formula	case	functional	remark	initial-state Ga 1s binding-energy shift (relative to its element's mean in the defect-free film) [eV]	initial-state Ga 1s binding-energy shift (relative to the same atom without the defect) [eV]
amorphous InGaZnO4 (cooled at 270 K/ps)	Ga atom (bonded to 4 O; 3.13 Å from the defect) at interstitial H (charge -1; as H on metal; nearest metals In at 1.9 Å, In at 1.9 Å, Zn at 2.9 Å, Ga at 3.1 Å and Zn at 3.7 Å)	r²SCAN	not checked against measurements; a learned potential made the glass; usually not the lowest form at this charge; without the cell's charged background, about 0.2 eV higher per unit of positive charge; with the core hole its sign may differ	0.09	-0.29